K$_2$HfTaO$_6$ (Fm$\bar{3}$m); HSE06 hybrid DFT; theoretical band gap: 0.00 eV
Ti$_2$BP (P6$_3$/mmc); PET-OMAD-S (machine-learned potential) (remark: without LO-TO splitting); maximum zone-center phonon frequency (no LO-TO splitting): 586 1/cm
Sr2Ga2Al2TeS7 (Cm), +2.4% uniaxial strain along [100]; r2SCAN meta-GGA; lattice parameter a: 11.12 Å; lattice constant b: 10.59 Å; c: 6.023 Å; crystallographic density D$_x$: 3.377 g/cm3; avg. NN distance r$_{NN}$: 2.413 Å; shortest S–neighbor distance in the first coordination shell: 2.263 Å
V2MoCu (Fm-3m); DFT (PBEsol); bulk modulus K: 211 GPa
V$_2$Mn$_3$Al (P4/mmm); DFT (PBEsol) (remark: without LO-TO splitting); maximum zone-center phonon frequency (no LO-TO splitting): 349 1/cm
Pt$_3$Pd$_6$Tl$_2$Cd (C2/m); r2SCAN meta-GGA; volume: 16.4 Å^3/atom
Li$_2$TlGaTe$_4$ (I$\bar{4}$), -2% uniaxial strain along [001]; r2SCAN0; theoretical band gap: 2.38 eV
SrSi (Pnma); OFR2; DOS within ~0.2 eV of E$_F$: 0.297 states/eV per atom